DFT results

According to HSE06 at r2SCAN's lattice, B on Mg's site next to Ti on Mg's site in MgO in Fm-3m (charge +1, C1 symmetry, local vibrational mode: the 2nd highest of 4) (remark: its lab check passed, but had no case like this) has a vibrational frequency in the harmonic approximation of 1174 cm-1.
At the HSE06 at r2SCAN's lattice level, the H(i)–H(i) center in ZnTe (charge 0, nearly D2d symmetry, local vibrational mode: the highest of 4, mainly a stretch of H-H) shows a harmonic vibrational frequency (64-site supercell, single k-point) of 4232 cm-1.
According to r2SCAN+rVV10, the band of the bend of OH bonded to Ga and In (the highest in wavenumber of 4 such; one mode per cell) at the reacting site before the step O-H* + MoO2Cl2 → O-MoO2Cl* + HCl on amorphous InGaZnO4 with 6.9 OH/nm² (in-plane cell area of 1.2 nm²) (remark: such values missed their lab check in r2SCAN+rVV10; one small patch, and a learned potential made the glass) has a vibrational frequency in the harmonic approximation of 1052 cm-1 and a harmonic band position after H → D exchange of 778 cm-1.
According to rev-vdW-DF2, the band of the rock of CH3 bonded to N (the lower in wavenumber of 2 such; 3 modes per cell) at the reacting site after the step SiMe3(NMe2) → SiMe3* + NMe2* on pristine InAs(110) (in-plane cell area of 1.6 nm²) (remark: the product may have lower forms) has an intensity-weighted average harmonic wavenumber of 1082 cm-1.
According to r2SCAN, Ti on Ga's site next to interstitial H in beta-Ga2O3 in C2/m (charge +1, at a 6-fold site of Ga, C1 symmetry, local vibrational mode: the 2nd highest of 2, a bend or wag of H across its bond to O) has a vibrational frequency in the harmonic approximation of 1124 cm-1 and a harmonic vibrational frequency with ¹⁸O substituted for ¹⁶O at an O site 0.98 Å from the defect H atom of 1122 cm-1.
At the r2SCAN+rVV10 level, a gain peak (mostly the O-H stretch of OH bonded to Si) in the infrared difference spectrum (after less before, reacting groups only, field normal to the surface, 20 cm-1 line width) of the step O-HfCl3* + iPrOH → O-HfCl2(OiPr)* + HCl (earlier: HfCl4 binds at O-H and loses Cl as HCl) on α-cristobalite SiO2(101) surface with 4.9 single silanol groups per nm² (in-plane cell area of 1.6 nm²) (remark: such values missed their lab check in r2SCAN+rVV10; the product may have lower forms) shows a vibrational frequency in the harmonic approximation of 3802 cm-1.
At the r2SCAN level, C on As's site next to a vacancy of As in zinc-blende AlAs in F-43m (charge 0, Cs symmetry, local vibrational mode: the 11th highest of 11 found about its light atoms, mostly of atoms other than the defect's C, in a phonon gap) (remark: its lab check passed, but had no case like this; the defect has a further local mode, which wasn't calculated) shows a vibrational frequency in the harmonic approximation of 258 cm-1 and a harmonic vibrational wavenumber after ¹²C → ¹³C isotopic substitution of the defect's C of 257 cm-1.
According to r2SCAN, the In(Ga)–Si(Ga) center in GaN (charge +1, C1 symmetry, local vibrational mode: the 7th highest of 7, in a phonon gap) (remark: its lab check passed, but had no case like this) has a vibrational frequency in the harmonic approximation of 394 cm-1, a harmonic wavenumber for ²⁸Si → ³⁰Si isotopic substitution at the Si atom of the defect of 388 cm-1 and a ν̃_harm (¹⁴N → ¹⁵N at an N 1.79 Å from the defect Si) of 392 cm-1.
At the r2SCAN level, the Mo(W)–H(i) center in 2H-WS2 in P63/mmc (2H polytype, at the measured lattice, charge -1, Cs symmetry, local vibrational mode: the 2nd highest of 4, a bend or wag of H across its bond to S) shows a vibrational frequency in the harmonic approximation of 830 cm-1, a harmonic frequency with the defect's H replaced by D of 595 cm-1 and a vibrational frequency in the harmonic approximation with one sulfur-32 atom 1.45 Å from the defect's hydrogen replaced by sulfur-34 of 829 cm-1.
According to RPBE at r2SCAN's lattice, C on As's site next to Ga on As's site in zinc-blende GaAs in F-43m (charge +1, Cs symmetry, local vibrational mode: the 2nd highest of 3) (remark: the structure may be metastable in r2SCAN; the ground state's spin is unsure) has a harmonic vibrational frequency (64-site supercell, single k-point) of 574 cm-1.
According to rev-vdW-DF2, the band of the wag of NH2 bonded to two Ru (one mode per cell) at the reacting site before the step NH2* → NH* + H* (earlier: NH2 is adsorbed alone) on bare Ru(0001) (1.0 nm² cell) (remark: such values missed their lab check in r2SCAN+rVV10) has a vibrational frequency in the harmonic approximation of 697 cm-1.
According to PBEsol, the band of the rock of CH3 bonded to N (the 3rd highest in wavenumber of 3 such; one mode per cell) at the reacting site after the step SiMe3(NMe2) → SiMe3* + NMe2* on bare Cu(111) surface (in-plane cell area of 0.9 nm²) (remark: such values missed their lab check in r2SCAN+rVV10; the product may have lower forms) has a vibrational frequency in the harmonic approximation of 1039 cm-1.